| formula | space group | functional | vibrational free energy (50 K) [meV/atom] | vibrational free energy (100 K) [meV/atom] | vibrational free energy (200 K) [meV/atom] | vibrational free energy (298 K) [meV/atom] | vibrational free energy (600 K) [meV/atom] | vibrational free energy (1000 K) [meV/atom] |
|---|---|---|---|---|---|---|---|---|
| RbCrV2O7 | No. 13 | r2SCAN+U | 73 | 72 | 63 | 47 | -37 | -202 |
| Cu2ZnSnS4 | I-42m | r²SCAN | 36 | 32 | 14 | -14 | -141 | -370 |
| niobium arsenide | No. 109 | r²SCAN | 38 | 36 | 23 | -1 | -116 | -327 |
| Zn4B6O12S | No. 217 | r²SCAN | 107 | 106 | 101 | 91 | 32 | -95 |